Simulation summary

bare Ru(0001) surface, reaction MoCl5 → MoCl5* (between the inhibitors) at a full inhibitor layer of ethanol (bound by EtOH → C2H5O* + ½ H2; 5.7 per nm²), 1.57 nm² cell, gas at 10 Pa by transition-state theory on rev-vdW-DF2//r2SCAN+rVV10 (remark: not checked against measurements; from a constrained structure, not a true saddle; the adsorbed precursor is ionized, so this holds only at about one per cell; the inhibitors move aside, over an unknown barrier; the top may be a constrained point on the way into the layer; with estimated vibrations) -> lg(r_net / s⁻¹) per site, competing pathways excluded, T = 250 °C 4.1, lg(r_net / s⁻¹) per site, competing pathways excluded, T = 400 °C 1.8, lg(r_net / s⁻¹) per site, competing pathways excluded, T = 550 °C -1.2
bare W(110) surface, reaction AlCl3 → AlCl2* + Cl* at a full inhibitor layer of aniline (bound by aniline → C6H6N* + ½ H2; 2.0 per nm²), 1.48 nm² cell, gas at 10 Pa by transition-state theory on r2SCAN+rVV10 (remark: not checked against measurements; the product can fall back, so it assumes a further step that takes 1 s; with estimated vibrations) -> lg(r_net / s⁻¹) per site, competing pathways excluded, T = 150 °C 1.3, lg(r_net / s⁻¹) per site, competing pathways excluded, T = 250 °C 1.0, lg(r_net / s⁻¹) per site, competing pathways excluded, T = 350 °C 0.9
OH-terminated amorphous SiO2 (4.1 OH nm⁻²), reaction O-H* + Ru(PhEt)(Et-chd) → O-Ru(PhEt)(Et-chd·H)* (Ru(PhEt)(Et-chd) = (1-ethyl-1,4-cyclohexadiene)(ethylbenzene)ruthenium) at a full inhibitor layer of (dimethylamino)trimethylsilane (bound by SiMe3(NMe2) + H* → SiC3H9* + C2H7N; 2.8 per nm²), 1.45 nm² cell, gas at 10 Pa by transition-state theory on ωB97M-V//r2SCAN+rVV10 (remark: not checked against measurements; a higher saddle may lie on the way; a spectator ligand has slipped on or left its metal; an unconfirmed saddle; crowded by its periodic images; one patch of a glass that a learned potential made; the product can fall back, so it assumes a further step that takes 1 s; the slab has a lower form; with estimated vibrations) -> lg(r_net / s⁻¹) per site, competing pathways excluded, T = 150 °C -40.3, lg(r_net / s⁻¹) per site, competing pathways excluded, T = 250 °C -35.8, lg(r_net / s⁻¹) per site, competing pathways excluded, T = 350 °C -32.7
OH-terminated amorphous HfO2 (6.7 OH nm⁻²), reaction O-H* + Hf(NMe2)4 → O-Hf(NMe2)3* + HNMe2 (Hf(NMe2)4 = tetrakis(dimethylamido)hafnium) at a full inhibitor layer of (diethylamino)trimethylsilane (bound by SiMe3(NEt2) + H* → SiC3H9* + C4H11N; 2.5 per nm²), 1.19 nm² cell, gas at 10 Pa by transition-state theory on ωB97M-V//r2SCAN+rVV10 (remark: not checked against measurements; a surface atom is drawn up, over an unknown barrier; one patch of a glass that a learned potential made; the top may be a constrained point on the way into the layer; with estimated vibrations) -> lg(r_net / s⁻¹) per site, competing pathways excluded, T = 150 °C -13.6, lg(r_net / s⁻¹) per site, competing pathways excluded, T = 250 °C -12.0, lg(r_net / s⁻¹) per site, competing pathways excluded, T = 350 °C -10.9
bare Mo(110), reaction Mo(NMe2)4 → Mo(NMe2)3* + NMe2* (Mo(NMe2)4 = tetrakis(dimethylamido)molybdenum) at a full inhibitor layer of butanethiol (bound by BuSH → C4H9S* + ½ H2; 5.9 per nm²), less one molecule per cell,, 1.54 nm² cell, gas at 10 Pa by transition-state theory on rev-vdW-DF2//r2SCAN+rVV10 (remark: not checked against measurements; from a constrained structure, not a true saddle; its electronic state is in doubt; the final products' energy is unknown; with estimated vibrations) -> lg(r_net / s⁻¹) per site, competing pathways excluded, T = 150 °C -75.0, lg(r_net / s⁻¹) per site, competing pathways excluded, T = 250 °C -61.7, lg(r_net / s⁻¹) per site, competing pathways excluded, T = 350 °C -52.6
hydroxylated monoclinic ZrO2(-111), with 4.5 bridging OH per nm², reaction O-H* + MoO2Cl2 → O-MoO2Cl* + HCl at a full inhibitor layer of butanal (bound by butanal + H* → C4H9O*; 3.0 per nm²), 1.33 nm² cell, gas at 10 Pa by transition-state theory on rev-vdW-DF2//r2SCAN+rVV10 (remark: not checked against measurements; a lower path may exist; from a constrained structure, not a true saddle; other bonds change too; the top may be a constrained point on the way into the layer; with estimated vibrations) -> lg(r_net / s⁻¹) per site, competing pathways excluded, T = 250 °C 0.3, lg(r_net / s⁻¹) per site, competing pathways excluded, T = 400 °C -0.1, lg(r_net / s⁻¹) per site, competing pathways excluded, T = 550 °C -0.3
amorphous Si3N4 film surface with NH2 and NH site densities of 4.3 and 4.3 nm⁻², respectively, reaction N-H* + SiMe(NMe2)3 → N-SiMe(NMe2)2* + HNMe2 (SiMe(NMe2)3 = tris(dimethylamino)(methyl)silane), 1.16 nm² cell, gas at 10 Pa by transition-state theory on ωB97M-V//r2SCAN+rVV10 (remark: r2SCAN+rVV10 missed its lab check on sticking probabilities; its edge-sharing tetrahedra may be unusually reactive; one patch of a glass that a learned potential made; the slab has a lower form) -> lg(r_net / s⁻¹) per site, competing pathways excluded, T = 150 °C -13.1, lg(r_net / s⁻¹) per site, competing pathways excluded, T = 250 °C -11.3, lg(r_net / s⁻¹) per site, competing pathways excluded, T = 350 °C -10.1, lg(r_net / s⁻¹) per site, competing pathways excluded, T = 450 °C -9.2
OH-terminated amorphous Al2O3 (7.2 OH nm⁻²), reaction Ru(tmm)(CO)3 → Ru(tmm)(CO)2* + CO (Ru(tmm)(CO)3 = tricarbonyl(trimethylenemethane)ruthenium) at a full inhibitor layer of bis(dimethylamino)dimethylsilane (bound by SiMe2(NMe2)2 + H* → SiC4H12N* + C2H7N; 1.8 per nm²), 1.11 nm² cell, gas at 10 Pa by transition-state theory on rev-vdW-DF2//r2SCAN+rVV10 (remark: not checked against measurements; from a constrained structure, not a true saddle; one patch of a glass that a learned potential made; the slab has a lower form; with estimated vibrations) -> lg(r_net / s⁻¹) per site, competing pathways excluded, T = 150 °C -26.1, lg(r_net / s⁻¹) per site, competing pathways excluded, T = 250 °C -21.2, lg(r_net / s⁻¹) per site, competing pathways excluded, T = 350 °C -17.8
bare Cu(111), reaction RuO4 → RuO3* + O* at a full inhibitor layer of aniline (bound by aniline → C6H6N* + ½ H2; 5.4 per nm²), less one molecule per cell,, 1.48 nm² cell, gas at 10 Pa by transition-state theory on r2SCAN+rVV10 (remark: not checked against measurements; from a constrained structure, not a true saddle; the adsorbed precursor is ionized, so this holds only at about one per cell; the rate leaves out the wait in a deeper state, so may be far too fast; the top may be a constrained point on the way into the layer; with estimated vibrations) -> lg(r_net / s⁻¹) per site, competing pathways excluded, T = 150 °C -3.0, lg(r_net / s⁻¹) per site, competing pathways excluded, T = 250 °C -2.3, lg(r_net / s⁻¹) per site, competing pathways excluded, T = 350 °C -1.8
clean NiSi(010) (Pnma setting, b the shortest axis), reaction [C6H5N]H* + HfCl4 → [C6H5N]HfCl3* + HCl at a full inhibitor layer of aniline (bound by aniline → C6H6N* + H*; 2.7 per nm²), 1.13 nm² cell, gas at 10 Pa by transition-state theory on r2SCAN+rVV10 (remark: not checked against measurements; from a constrained structure, not a true saddle; other bonds change too; the slab has a lower form; with estimated vibrations) -> lg(r_net / s⁻¹) per site, competing pathways excluded, T = 150 °C -12.5, lg(r_net / s⁻¹) per site, competing pathways excluded, T = 250 °C -10.0, lg(r_net / s⁻¹) per site, competing pathways excluded, T = 350 °C -8.6
Si0.5Ge0.5(100)-(2×1) slab with one Cl adsorbed on each atom of the surface dimers, reaction Si2H6 → SiH2(SiH3)* + H* (opening one of the surface's Si-Ge bonds), 1.22 nm² cell, gas at 10 Pa by transition-state theory on HSE06-D3(BJ)//r2SCAN+rVV10 (remark: r2SCAN+rVV10 missed its lab check on sticking probabilities; a lower path may exist; a lower, reacted state exists; one random arrangement of the alloy; the product can fall back, so it assumes a further step that takes 1 s; with estimated vibrations) -> lg(r_net / s⁻¹) per site, competing pathways excluded, T = 150 °C -18.9, lg(r_net / s⁻¹) per site, competing pathways excluded, T = 250 °C -15.2, lg(r_net / s⁻¹) per site, competing pathways excluded, T = 350 °C -13.5, lg(r_net / s⁻¹) per site, competing pathways excluded, T = 450 °C -13.3
Cu native-oxide surrogate, Cu2O(100) with 5.6 bridging OH per square nanometer, reaction O-H* + Ru(tmm)(CO)3 → O-Ru(CO)3(tmm·H)* (Ru(tmm)(CO)3 = tricarbonyl(trimethylenemethane)ruthenium) at a full inhibitor layer of 3-hexyne (bound by hexyne + H* → C6H11*; 2.8 per nm²), 1.43 nm² cell, gas at 10 Pa by transition-state theory on HSE06-D3(BJ)//r2SCAN+rVV10 (remark: not checked against measurements; the product can fall back, so it assumes a further step that takes 1 s; with estimated vibrations) -> lg(r_net / s⁻¹) per site, competing pathways excluded, T = 150 °C -38.4, lg(r_net / s⁻¹) per site, competing pathways excluded, T = 250 °C -33.7, lg(r_net / s⁻¹) per site, competing pathways excluded, T = 350 °C -30.5